Comparing methods with experiment: density

### ErSBr (Pmmn)
| source | value | notes |
|---|---|---|
| rVV10 | 5.371 g/cm³ | calculated |
| experiment | 5.39 g/cm³ | FeOCl type, X-ray density |

### Hg3S2F2 (I213)
| source | value | notes |
|---|---|---|
| HSE06+D3 | 8.81 g/cm³ | calculated |
| GGA-PBE | 7.89 g/cm³ | calculated |
| r²SCAN | 8.53 g/cm³ | calculated |
| experiment | 8.64 g/cm³ | powder, pycnometry |

### TlInSe2 (I4/mcm)
| source | value | notes |
|---|---|---|
| LDA | 7.68 g/cm³ | calculated |
| HSE06+D3 | 7.46 g/cm³ | calculated |
| experiment | 7.18 g/cm³ | tetragonal, single crystal, 293 K |

### SmCo9Si4 (I4/mcm)
| source | value | notes |
|---|---|---|
| r²SCAN | 7.74 g/cm³ | calculated |
| experiment | 7.553 g/cm³ | Ce2Ni17Si9 type, powder, X-ray density, X-ray Rietveld refinement |

### alpha-Ti2Be17
| source | value | notes |
|---|---|---|
| r2SCAN+rVV10 | 2.49 g/cm³ | calculated |
| r²SCAN | 2.48 g/cm³ | calculated |
| experiment | 2.46 g/cm³ | rhombohedral, X-ray density |

### PdP2 (C2/c)
| source | value | notes |
|---|---|---|
| r²SCAN | 5.52 g/cm³ | calculated |
| GGA-PBEsol | 5.676 g/cm³ | calculated |
| GGA-PBE | 5.45 g/cm³ | calculated |
| experiment | 5.631 g/cm³ | monoclinic, single crystal, X-ray density, single-crystal X-ray diffraction |
| experiment | 5.638 g/cm³ | x-ray |

### C14 FeBe2 (P63/mmc)
| source | value | notes |
|---|---|---|
| GGA-PBE | 4.79 g/cm³ | calculated |
| GGA-PBEsol | 4.926 g/cm³ | calculated |
| r²SCAN | 4.74 g/cm³ | calculated |
| experiment | 4.632 g/cm³ | X-ray density |

### CuSiF6·4H2O (P21/c)
| source | value | notes |
|---|---|---|
| r2SCAN+U+rVV10 | 2.75 g/cm³ | calculated |
| r2SCAN+rVV10 | 2.69 g/cm³ | calculated |
| experiment | 2.56 g/cm³ | monoclinic, 298 K |
| experiment | 2.535 g/cm³ | monoclinic |

### orthorhombic YbFeO3 (Pnma)
| source | value | notes |
|---|---|---|
| GGA-PBEsol | 8.977 g/cm³ | calculated |
| experiment | 8.35 g/cm³ | orthorhombic |
| experiment | 8.353 g/cm³ | single crystal, X-ray density, X-ray diffraction |

### WO2 (P21/c)
| source | value | notes |
|---|---|---|
| GGA-PBE | 11.73 g/cm³ | calculated |
| GGA-PBEsol | 12.04 g/cm³ | calculated |
| r²SCAN | 11.91 g/cm³ | calculated |
| experiment | 10.82 g/cm³ | δ, theoretical (X-ray) density |
| experiment | 10.8 g/cm³ | monoclinic, 298 K |

### Tl2Ba2Ca2Cu3O10 (I4/mmm)
| source | value | notes |
|---|---|---|
| r²SCAN | 6.9 g/cm³ | calculated |
| experiment | 6.96 g/cm³ | - |

### β-Dy
| source | value | notes |
|---|---|---|
| r²SCAN | 8.44 g/cm³ | calculated |
| experiment | 8.23 g/cm³ | β bcc, 1654 K |